the gas-phase dissociative electron attachment e⁻ + Si(CH2tBu)(OMe)3 → Si(OMe)3 + CH2tBu⁻ by ωB97M-V//ωB97X-D3(BJ) (remark: not checked against measurements) → thermochemical threshold energy at 0 K 4.01 eV
zirconium-doped Pca2_1 HfO₂ (50% of cation sites) with the dopants filling neighbouring cation planes perpendicular to the polar c axis successively, stress-free, Hf16Zr16O64 cell by r²SCAN → mean static permittivity (at fixed strain) 23.6, static permittivity along the long axis a (at fixed strain) 20.5, static permittivity along b (at fixed strain) 25.9, static permittivity along the polar axis c (at fixed strain) 24.5
fluorinated monoclinic ZrO₂(1̄11) surface at a F coverage of 18.0 nm⁻², reaction Zr* + 4 F* + HI(g) → Zr vacancy + ZrF3I(g) + HF(g) at a top Zr atom (originally bonded to already come out onto the surface, 6.4 Å from its site, and has 6 F), in a rebuilt form of the surface, 1.33 nm² cell by r2SCAN+rVV10 (remark: this method missed its lab check on which materials etch; the surface has many rebuilt forms, and lower ones may exist; the surface is metastable, as it has a lower form) → overall reaction energy per atom removed 2.83 eV
gas-phase ligand exchange Cu(acac)2 + SiH2Cl2 → CuH(acac) + SiHCl2OC(CH3)(CHC(CH3)(O)), acac: acetylacetonate by PW6B95-D3(BJ)//ωB97X-D3(BJ) (remark: not checked against measurements; the saddle lies below the separated products) → activation enthalpy at 298 K (from separated reactants, doublet path) 38.4 kJ/mol
CH₂C(C)CCH adsorbed on Ru/Si-terminated CsCl-type RuSi(110) by rev-vdW-DF2 → shortest bond from adsorbate C to surface Si 1.79 Å, shortest bond from adsorbate C to surface Ru 2.06 Å, longest C-C bond length within the adsorbate 1.50 Å, longest C-H bond length within the adsorbate 1.10 Å
Σ29 (520)[001] symmetric tilt grain boundary in fcc Al by r²SCAN → shortest Al-Al distance 2.51 Å
MgAgSb (F-43m), r2SCAN structure by r2SCAN with spin–orbit coupling + Boltzmann transport with a constant mean free path (remark: the same calculation in r2SCAN missed its lab check; without dispersion, so weakly bound layers or chains may lie too far apart; the mean Hall coefficient's sign depends on the scattering that is assumed) → ordinary weak-field Hall coefficient at 295 K (negative if electron-like) -7.43 ×10⁻¹⁰ m³/C
CH₃NC(CH₃)NCH* → CH₂NC(CH₃)NCH* + H* on Al/Co-terminated CoAl(110) by harmonic transition-state theory on RPBE//rev-vdW-DF2 → log10 of the forward rate constant in s⁻¹ (200 °C) 1.9, log10 of the forward rate constant in s⁻¹ (300 °C) 3.7, log10 of the forward rate constant in s⁻¹ (400 °C) 4.9, log10 of the backward rate constant in s⁻¹ (300 °C, per site at unit coverages) 5.0
tetragonal BaTiO3 (P4mm), Zn on Ti's site by HSE06 (remark: the perfect host is probably unstable at 0 K; this charge state isn't settled) → distance from the Zn atom to its nearest neighbour, O (charge +2) 1.86 Å, displacement of the Zn atom from the lattice site (charge +2) 0.78 Å, distance from the Zn atom to its nearest neighbour, O (charge +1) 1.86 Å, displacement of the Zn atom from the lattice site (charge +1) 0.52 Å, distance from the Zn atom to its nearest neighbour, O (charge -2) 2.09 Å, displacement of the Zn atom from the lattice site (charge -2) 0.02 Å
a-HfO₂ slab with 6.7 surface OH per nm², reaction HfCl4 → HfCl3* + Cl* at a full inhibitor layer of 3-hexyne (bound by hexyne + H* → C6H11*; 2.5 per nm²), 1.19 nm² cell by HSE06-D3(BJ)//r2SCAN+rVV10 (remark: not checked against measurements; a lower path may exist; includes a rearrangement of the surface; one patch of a glass that a learned potential made; the top may be a constrained point on the way into the layer) → transition-state energy (relative to the separated reactants) -0.12 eV, shift of the transition-state energy by the inhibitor (inhibited less uninhibited surface, each at its best site) 2.24 eV
Ge-doped polar orthorhombic Hf₀.₂₅Zr₀.₇₅O₂ (Pca2₁) with Ge on 3.12% of cation sites, stress-free, one quasi-random Zr24Hf7GeO64 cell by PBEsol (remark: not checked against measurements) → Hill bulk modulus 202 GPa, Hill shear modulus 100 GPa
reaction SiH2Cl2* → SiHCl2* + H* on Si-terminated CoSi2(111) precovered with 5.4 SiCl per nm², 1.12 nm² cell by harmonic transition-state theory on r2SCAN+rVV10//rev-vdW-DF2 (remark: the same calculation in rev-vdW-DF2 missed its lab check on clean surfaces' barriers) → log10 of the forward rate constant in s⁻¹ (200 °C) 5.2, log10 of the forward rate constant in s⁻¹ (300 °C) 6.4, log10 of the forward rate constant in s⁻¹ (400 °C) 7.2, log10 of the backward rate constant in s⁻¹ (300 °C, per site at unit coverages) 3.3, log10 of the reaction probability per collision from the gas (300 °C, if the layer doesn't block it) -5.1
breakdown of SiF₂CH₃ already adsorbed on tungsten (110) into CH₃* and SiF₂* by r2SCAN+rVV10//rev-vdW-DF2 (remark: not checked against measurements) → reaction energy (each species adsorbed separately) -0.33 eV
diamond-cubic Ge (Fd-3m), interstitial F next to interstitial H, in its lowest form at each charge by DD-r2SCAN → relaxation volume (charge 0) 19.5 Å³, slope of the formation energy with tensile biaxial strain in the (001) plane (charge 0) -117 meV/%, slope of the formation energy with tensile strain under uniaxial stress along [110] (charge 0, minimum over orientations) -71 meV/%, slope of the formation energy with tensile strain under uniaxial stress along [110] (charge 0, maximum over orientations) -44 meV/%
dissociation of adsorbed SiH₂Cl into adsorbed SiH₂ and Cl on Mo(321) by RPBE//rev-vdW-DF2 (remark: not checked against measurements) → reaction energy (each species adsorbed separately) -1.06 eV
a-InGaZnO (In:Ga:Zn = 10:1:1), In atom (bonded to 5 O; 3.88 Å from the defect) at an O vacancy holding two H (charge +2; as one H on metal and a hydroxyl; the missing O was bonded to 3 In; nearest metals In at 1.8 Å, In at 2.3 Å, In at 2.3 Å, In at 3.2 Å and In at 3.6 Å) by r²SCAN (remark: not checked against measurements; a learned potential made the glass; without the cell's charged background, about 0.2 eV higher per unit of positive charge; with the core hole its sign may differ) → initial-state In 1s binding-energy shift (relative to its element's mean in the defect-free film) -0.06 eV, initial-state In 1s binding-energy shift (relative to the same atom without the defect) 0.17 eV
clean Ge(001)-(2×1), reaction Si2H6(g) → Si2H5* + H* (dissociative adsorption; Si2H5 goes to the Sn atom and H to the Ge atom) at neighbouring atoms of two dimers in one row (bare Ge and bare Sn), 2.56 nm² cell by HSE06-D3(BJ)//r2SCAN+rVV10 (remark: r2SCAN+rVV10 missed its lab check on barriers) → activation barrier (from the adsorbed state) 0.85 eV, transition-state energy (relative to the separated reactants) 0.10 eV, reverse barrier 1.34 eV, overall barrier (largest rise from any state to a later one) 0.85 eV
thermal atomic layer deposition of Ir by exposing Ir(111) to (η⁵-C₅H₅)Ir(C₂H₄)₂, O₃ and H₂ in that order, doses: 10 Pa for 2 s then 100 Pa for 10 s then 100 Pa for 10 s, with 5 s purges by a mean-field microkinetic model on rev-vdW-DF2 (worse than guessing on published processes) (remark: this model missed its lab check; the model has no sink for the precursor's carbon, so any that stays limits growth; no sign that the precursor is stable; the precursor may go on decomposing, so the real window may end far lower; the film may be impure) → highest temperature of the ALD window (scanned from 50 to 400 °C) 375 °C
Al₂Cu (I4/mcm, #140), interstitial I (Iᵢ) diffusion, on the way I takes a site of Al and pushes that atom out, in the fastest direction, along [001] by PBEsol + harmonic transition-state theory on rescaled r2SCAN geometries and vibrations (remark: not checked against measurements; the small cell strains the interstitial, raising its energy; the small cell strains the saddle, raising its energy; the whole cell distorts at a saddle, so it may depend much on the cell's size; one saddle of the network is mostly a move of host atoms, with an assumed prefactor; most of the impurity would be trapped at vacancies, so a measured diffusivity would be lower) → log10 of the diffusivity in m²/s (100 °C) -16.8, log10 of the diffusivity in m²/s (400 °C) -12.3, log10 of the diffusivity in m²/s (800 °C) -10.3, activation energy of diffusion (Arrhenius slope at 400 °C) 0.73 eV, log10 of the diffusion prefactor D0 in m²/s (400 °C) -6.8
a-Al₂O₃ slab with 7.2 surface OH per nm², reaction tBuCOOH → O2CtBu* + H* (by O-H scission; tBuCOOH = pivalic acid), 1.11 nm² cell, gas at 10 Pa by transition-state theory on r2SCAN+rVV10 (remark: this method missed its lab check on sticking probabilities; includes a surface proton's move; one patch of a glass that a learned potential made; the product can fall back, so it assumes a further step that takes 1 s; the slab has a lower form; with estimated vibrations) → log10 of the net rate per site in s⁻¹, ignoring competing reactions (150 °C) 0.0, log10 of the net rate per site in s⁻¹, ignoring competing reactions (250 °C) 0.0, log10 of the net rate per site in s⁻¹, ignoring competing reactions (350 °C) -1.5, log10 of the net rate per site in s⁻¹, ignoring competing reactions (450 °C) -3.2
scandium-doped wurtzite AlN (25% of cation sites) with dopants only in alternate basal planes, stress-free, Al36Sc12N48 cell, lowest unconstrained path found for polarization reversal in 48 formula units by HSE06 on r2SCAN+rVV10 geometries → calculated band gap (at the transition state) 4.23 eV
gas-phase reaction GaF2(OH) → GaF2 + OH by PBE0-D3(BJ) (remark: not checked against measurements) → bond dissociation enthalpy at 298 K 399.1 kJ/mol, reaction entropy at 298 K and 1 bar 149 J/(mol K)
gaseous IrO(OH), name: hydroxooxoiridium by CCSD(T)//ωB97X-D3(BJ) (remark: not checked against measurements) → vertical ionization energy 9.72 eV, adiabatic ionization energy 9.75 eV, vertical electron affinity 1.16 eV, adiabatic electron affinity 1.88 eV, anion vertical detachment energy 2.18 eV
adsorbate-free Rh (111) facet, Co atom (bonded to 5 C; one of 2 alike) of intact adsorbed dicobalt hexacarbonyl tert-butylacetylene, coverage 1.01 per nm² by RPBE ΔSCF on r2SCAN+rVV10 geometries (remark: not checked against measurements; at best metastable, as a reacted form is lower; less sure for a transition metal in a compound) → core-level Co 2p3/2 binding-energy shift (relative to Co bonded to 5 C and Co in gaseous CCTBA, after adding the adsorbate-free surface's work function) -2.23 eV